First-principles data

Formula & Symmetry & Case & Functional & Ionization energy [eV] \\
\hline
SrHN & Cmcm & (001)-oriented surface, 13.6-Å-thick slab & DFT-LDA & 2.99 \\